Computed values

r2SCAN gives K2Zn2O3 (P21/c) a cell volume per atom of 14.8 Å³ per atom.
r2SCAN+rVV10 predicts that Pb₂GeCl₆ (P2₁/c) has a ΔHf of -1.27 eV atom⁻¹.
r2SCAN gives NaAuF4 (P4/mbm) (remark: without LO-TO splitting) a maximum zone-center phonon frequency (no LO-TO splitting) of 591 cm⁻¹.
r2SCAN+D4 gives NOBrF₆ (P1) a cell volume per atom of 14.6 Å³ per atom.
PBEsol gives Cs3NaTe2 (Cmcm) a calculated lowest direct bandgap of 1.69 eV.
r2SCAN+D4 gives Li3(OH)2I (Cmcm) a cell volume per atom of 15.9 Å³ per atom.
r2SCAN predicts that CsTlH (R-3m) has a net magnetization of 0.00 μB per atom.
r2SCAN predicts that AgPbO₂ (C2/m) has a ΔHf of -0.72 eV atom⁻¹.
r2SCAN predicts that LiBa₂GaO₄ (Cmc2₁) has a net magnetization of 0.00 μB per atom.
HSE06 predicts that AuCl (I4₁/amd) has a calculated lowest direct bandgap of 2.32 eV.
r2SCAN gives KAlGe (P4/nmm) a photon-energy span of the optically clear window above the lowest-lying plasmon mode of 0.13 eV, a hyperbolic bandwidth of 0.31 eV, a C* value in CIELAB colour space of 9, a L* value of 70, a color coordinate a* of -1 and a CIELAB yellow-blue coordinate b* of -9.
rev-vdW-DF2 gives Li₂ZrBr₆ (P-31m) a ΔHf of -1.52 eV atom⁻¹.